methylated amorphous SiO2 with 2.8 Si-CH3/nm² and 1.4 OH/nm² (model of SiOCH), reaction O-H* + Mo(NtBu)2(NMe2)2 → O-Mo(NtBu)2(NMe2)* + HNMe2 (Mo(NtBu)2(NMe2)2 = bis(tert-butylimido)bis(dimethylamido)molybdenum), 1.45 nm² periodic slab model by optB88-vdW//r2SCAN+rVV10 (remark: not checked against measurements; one patch of a glass that a learned potential made; the slab may have a lower form) -> reaction energy to the adsorbed products, relative to the separated reactants -2.04 eV, overall energy change of reaction from isolated reactants to isolated products -1.11 eV, desorption energy of the gaseous by-product 0.93 eV
trigonal Al3 Ni2 (P-3m1, trigonal), Ru atom occupying a Ni lattice site by r2SCAN -> point-defect relaxation volume from a 180-site supercell calculation 6.3 Å3, nearest defect atom–Al distance 2.45 Å, Bader net charge of the ruthenium atom forming the defect -4.14 e
non-crystalline Al2O3, reaction Al-O + H2 → Al-H + H-O of one molecule with one Al-O bond, one bond chosen as representative, 1.83 Å long, coordination 5 O at the attacked Al and 3 Al at the leaving O, angles to the bond at that O 98° and 107° by rev-vdW-DF2 on r2SCAN+rVV10 geometries (remark: barely checked against measurements; a learned potential made the glass; probably about 0.2 eV too low, to judge by coupled cluster on molecules; the search is unsure in glasses with a metal; includes the molecule's move from another atom, where it may react more easily) -> E_act with respect to the molecule's most favorable state next to the bond 1.44 eV
Sc-substituted GaN in the rocksalt structure (Sc cation-site fraction 37.5%), no applied stress, one SQS realization with cell contents Ga30Sc18N48 by r2SCAN -> lattice parameter a 4.337 Å
polar orthorhombic (Pca21) Hf0.5Zr0.5O2 with La on 6.25% of the cation sites and compensating vacancies on 1.56% of the O sites, (001) film at -1% biaxial strain, one quasi-random Hf15Zr15La2O63 cell, uniform polarization reversal through the tetragonal structure by LDA (remark: the same calculation in r2SCAN+rVV10 missed its lab check; the tetragonal structure is distorted; real films switch at far lower fields) -> Ec (intrinsic, max. path slope, forward) 17.3 MV/cm, theoretical intrinsic coercivity from the steepest slope of the polarization-reversal path, backward 9.9 MV/cm
pristine copper (111) substrate, surface Cu atom (bonded to 9 Cu, and to C of the adsorbate; 0.1 Å above the adsorbate-free surface's top heavy atom; one of 3 alike) beside the adsorbed product of the step SiMe3* → SiMe2* + Me* (earlier: SiMe3(NMe2) dissociates at its bond to NMe2), adsorbed at an areal density of 1.14/nm² by r2SCAN on r2SCAN+rVV10 geometries (remark: the product may have lower forms) -> ground-state partial charge on Cu from Bader analysis 0.12 e, final-state partial charge on Cu from Bader analysis, including the charge of the core hole 0.61 e, full span of initial-state Cu 2p3/2 XPS shifts within the set of like atoms (highest − lowest) 0.12 eV
CuAu-I ordered InGaAs2, Ir atom occupying a Ga lattice site, overall spin moment 1 μB when the defect charge is +1, 2 μB when it is 0 by HSE06 (remark: the spin is unsure; such barriers missed their lab check, and real ones can be far lower) -> classical thermal barrier for electron capture from the 1D configuration-coordinate model, starting charge state +1 0.01 eV, Marcus barrier height for electron trapping at the defect with charge +1 0.01 eV, Marcus barrier for hole capture in charge state 0 0.10 eV
gas-phase ligand exchange between PtCl2(CO)2 and SiH2I2 to form PtClI(CO)2 and SiH2ClI by transition-state theory with Eckart tunneling on PBE0-D3(BJ)//ωB97X-D3(BJ) (remark: not checked against measurements) -> base-10 logarithm of the limiting high-pressure rate constant k∞ in cm³ molecule⁻¹ s⁻¹ at 100 °C -24.6, base-10 logarithm of the limiting high-pressure rate constant k∞ in cm³ molecule⁻¹ s⁻¹ at 200 °C -22.7, base-10 logarithm of the limiting high-pressure rate constant k∞ in cm³ molecule⁻¹ s⁻¹ at 300 °C -21.4, base-10 logarithm of the limiting high-pressure rate constant k∞ in cm³ molecule⁻¹ s⁻¹ at 400 °C -20.4
beta-Ga2O3 (C2/m), Li on Ga's site next to N on O's site, in its lowest form at each charge by HSE06 (remark: the supercell may bias an open shell's anisotropy; not checked against measurements) -> change in formation energy per unit tensile biaxial strain in the (001) plane for charge state +1 with the Fermi level at the valence band maximum -82 meV/%, linear coefficient of E_f(ε) for uniaxial stress in the [100] direction, ε > 0 in tension, charge state +1, εF at the VBM -30 meV/%
thermal ALD of RhAl on Al/Rh-terminated RhAl(110) from Rh(C2H4)2Cp, then Al(CH3)3, then H2, doses: 10 Pa for 2 s then 100 Pa for 10 s then 100 Pa for 10 s, with 5 s purges by a mean-field microkinetic model on r2SCAN+rVV10//rev-vdW-DF2 (worse than guessing on published processes) (remark: this model missed its lab check; the model has no sink for the precursor's carbon, so any that stays limits growth; self-limited growth, off the film's composition) -> net growth per cycle (GPC) of Al at 200 °C 0.75 atoms/nm², net growth per cycle (GPC) of Rh at 200 °C 2.8 atoms/nm²
reaction Ru(CH2CHCHCH2)(PhEt)(g) + 12 HCOOH(g) → Ru(s) + 24 CO(g) + 20 H2(g), PhEt: ethylbenzene by CCSD(T) with measured sublimation enthalpies -> reaction enthalpy ΔH at T = 298 K 16.95 eV
one Pt adatom on freestanding monolayer h-BN with a single V_B, in-plane lattice expanded by 4% biaxially by RPBE on r2SCAN+rVV10 geometries (remark: not checked against measurements; leaving the opening costs more) -> energy barrier for passing through the monolayer from the landing site 0.91 eV
amorphous In2O3 (a-In2O3), O atom (bonded to 3 In; 2.60 Å from the defect) at interstitial H (charge -1; as H on metal; nearest metals In at 1.9 Å, In at 2.0 Å, In at 2.9 Å, In at 3.1 Å and In at 3.1 Å) by HSE06 on r2SCAN geometries (remark: such values missed their lab check; a learned potential made the glass; usually not the lowest form at this charge) -> NQCC C_Q for ¹⁷O 6.14 MHz
the reaction MoI* → Mo* + I* on Mo(110) precovered with 14.3 Si per nm², 1.12 nm² cell by harmonic transition-state theory on rev-vdW-DF2 (remark: this method missed its lab check on clean surfaces' barriers; the surface itself rearranges; the layer rearranges into a higher form than its reference, and a lower one may exist) -> log10 of the reverse rate coefficient in s⁻¹ per surface site at 300 °C, for unit coverages of the reacting species 13.1
vanadium on Mo's site in free-standing monolayer MoS2 (2H) under 4% biaxial tension by HSE06 (remark: depends on the cell's size; the carrier is lower when delocalised; such values missed their lab check) -> (+/0) donor level above the valence band -0.30 eV, (+/0) donor level below the conduction band 1.59 eV, Fermi-level position of the +1/0 charge-state transition, with the vacuum level as zero -6.46 eV
the aqueous oxidation of the Si-Si bond of SiHF-Si on an edge of a ten-atom cage cut from silicon and capped with H, as on a (100) face (a cluster model of silicon) by peracetic acid, 3 further explicit waters, etchant at 1 mol/L, multistep oxidation by ωB97M-V/C-PCM//B3LYP-D4 (remark: this method missed its lab check) -> Gibbs free energy of association of the separated reactants into the reactant complex at 25 °C 26.4 kJ mol⁻¹, free energy of the adduct intermediate relative to the isolated reactants at 25 °C 53.0 kJ mol⁻¹, Gibbs free energy change from the separated reactants to the product complex at 25 °C -476.9 kJ mol⁻¹
the reaction Ti(NH2)(HI)I* → Ti(NH2)I* + HI* on N/Ti-terminated TiN(100) by rev-vdW-DF2 -> titanium-iodine distance in the activated complex (bond being broken) 3.47 Å, TS imaginary mode frequency with a frozen slab (absolute value) 26 cm^-1, transition-state net Bader charge of the adsorbate -0.17 e, ΔZPE‡ (forward) 0.00 eV
gas-phase reaction Ta(CF3)Cl4 → Ta(CF3)Cl3 + Cl by a collision-limit estimate on ωB97M-V//PBE0-D3(BJ) (remark: not checked against measurements) -> log10 of the upper-bound first-order rate constant (s⁻¹) in the high-pressure limit at 200 °C -21.5, log10 of the upper-bound first-order rate constant (s⁻¹) in the high-pressure limit at 300 °C -14.8, log10 of the upper-bound first-order rate constant (s⁻¹) in the high-pressure limit at 400 °C -10.1
cubic C (carbon) (Fd-3m, cubic), relaxed [100] tensile loading at a fixed hydrostatic pressure of −2 GPa, stress and strain measured from equilibrium at that pressure by RPBE -> true stress σ at a tensile strain of 1% 9.90 GPa, true stress σ at a tensile strain of 2.5% 24.4 GPa, true stress σ at a tensile strain of 5% 47.6 GPa, true stress σ at a tensile strain of 7.5% 69.4 GPa, true stress σ at a tensile strain of 10% 89.6 GPa, true stress σ at a tensile strain of 12.5% 108.2 GPa
wurtzite AlN with In on 33.3% of the cation sites, (0001) film at +1% biaxial strain, one quasi-random Al32In16N48 cell, uniform polarization reversal through the layered hexagonal structure by LDA (remark: the same calculation in r2SCAN+rVV10 missed its lab check; real films switch at far lower fields) -> Ec (intrinsic, max. path slope, forward) 35.8 MV/cm, theoretical intrinsic coercivity from the steepest slope of the polarization-reversal path, backward 36.3 MV/cm
monoclinic HfZrO4 (HZO) (Pc, monoclinic), Pt atom occupying a Hf lattice site, overall spin moment 1 μB when the defect charge is -5, 0 μB when it is -6 by r2SCAN (remark: it has rearranged away from the named sites; one charge is never the lowest (negative U); an unsure charge correction; the host also self-traps holes; such energies were too low in their lab check) -> classical (Franck-Condon) emission energy for radiative hole capture at charge -6 2.40 eV, vertical photoionisation energy for hole release from charge state -5 4.42 eV
dissociative attachment process e + HfClBr2 → Br + HfClBr⁻ in the gas phase by ωB97M-V//ωB97X-D3(BJ) (remark: not checked against measurements) -> thermodynamic threshold energy at 0 K 2.97 eV
NH2 on the GaN(0001) surface with 3/4 ML OH and 1/4 ML H2O on the top Ga atoms, undissociated, 0.95 molecules/nm² by r2SCAN+rVV10 (remark: the slab has an unscreened polarization field; the surface is metastable, as it has a lower form) -> O-H(surf)···N hydrogen bond length (shortest, H···N) 1.73 Å, maximum change in N–H bond length upon adsorption -0.005 Å
monoclinic HfO2 (hafnium oxide) (P2_1/c, monoclinic), tensile loading ∥ [001], lateral and shear stresses relaxed, baddeleyite structure, a < b < c, monoclinic angle β = 100° by r2SCAN (remark: on a k-mesh that may miss the band edges) -> theoretical band gap at 7.5% tensile strain 4.66 eV, theoretical band gap at 7.8% tensile strain 4.69 eV
amorphous ternary oxide containing indium and gallium in a mole ratio of 3 to 1, Ga atom (neighbours O at 1.80, 1.83 and 1.85 Å; H at 1.69 Å; nearest metal Ga at 3.11 Å; 1.69 Å from the defect) at an O vacancy holding one H (charge +1; as H on metal; the missing O was bonded to 2 In and 2 Ga; nearest metals Ga at 2.0 Å, In at 2.1 Å, Ga at 2.3 Å, In at 2.7 Å and Ga at 3.3 Å) by LAK on r2SCAN geometries (remark: such values missed their lab check; a learned potential made the glass; the sign means little, as η is near 1) -> nuclear quadrupole coupling constant C_Q of ⁷¹Ga -18.2 MHz, EFG asymmetry parameter η 0.92
gaseous GaMeI, name: iodo(methyl)gallium by ωB97M-V without VV10//ωB97X-D3(BJ) -> dipole moment μ 2.50 D
vacant O site near the boundary between non-crystalline Al2O3 and non-crystalline InGa3Zn2O8, site in the amorphous InGa3Zn2O8 film, 6.5 Å off interface 2, bonds to 1 gallium, 2 indium and 1 zinc by TASK (remark: one site in one model; the glass itself may hold the carrier; a nearby site is lower; a lower state of another sort isn't counted; not converged with the cell's size; a lower structure may be missing; the same calculation in HSE06 missed its lab check) -> thermodynamic charge-state transition energy (+2/0) measured from the valence band top of amorphous InGa3Zn2O8 1.99 eV
gaseous OsMe3, name: trimethylosmium by ωB97X-D3(BJ) -> vibrational zero-point energy 2.901 eV
pair of neutral Rb and Ta atoms in vacuum, ΔE = E_pair − ΣE_atom, lowest electronic state identified by scalar-relativistic CCSD(T) (remark: not checked against measurements; lacks spin-orbit coupling, which matters here) -> interaction energy ΔE_int at 1.8 Å 9.386 eV, interaction energy ΔE_int at 2.4 Å 0.985 eV, interaction energy ΔE_int at 2.6 Å 0.252 eV, interaction energy ΔE_int at 2.8 Å -0.194 eV
tetragonal Au1 Cu1 (P4/mmm, tetragonal), coherent twin boundary with (111) as the twin plane by PBEsol on r2SCAN geometries (remark: not checked against measurements) -> fault energy per unit area 8.5 mJ/m²
2H-molybdenum diselenide, Sb atom occupying a Se lattice site by r2SCAN+rVV10 -> Q_Bader(Sb), q = -1 -0.01 e
HNMe2 adsorbed on bare cubic TaN(100), distorted, undissociated, 0.65 molecules/nm² by vdW-DF2 (remark: the same calculation in r2SCAN+rVV10 missed its lab check; the thin slab distorts; the surface is metastable, as it has a lower form) -> binding energy to the surface (negative if bound) -1.28 eV